Computed values

compound & symmetry & system & functional & remark & result \\
\hline
Si$_{2}$ON$_{2}$ & Cmc2$_{1}$, no. 36 & B replacing N (B$_\text{N}$), Δμ$_{i}$ = 0 for all elements, relative to the elemental phases & r2SCAN with HSE06 band edges & not checked against measurements & formation energy with Fermi level in mid gap 5.38 eV; most stable charge with Fermi level in mid gap -1 e \\
gaseous MoCl5(OH)⁺ & - & doublet, rearranged, cation of: pentachloro(hydroxo)molybdenum & ωB97X-D3(BJ) & - & shortest Mo-Cl distance 2.187 Å; Mo-O distance 1.782 Å \\
zinc blende ZnO with Mg on 75% of the cation sites & - & stress-free, one quasi-random Mg36Zn12O48 cell & r2SCAN+rVV10 & - & volume per cation site 23.52 Å³ \\
ion-pair production in the gas phase (e + HfF$_{4}$(C$_{2}$H$_{4}$) → HfF$_{3}$(C$_{2}$H$_{4}$)⁺ + F⁻ + e) & - & - & B2GP-PLYP-D3(BJ)//ωB97X-D3(BJ) & not checked against measurements & thermochemical threshold energy at 0 K 9.86 eV \\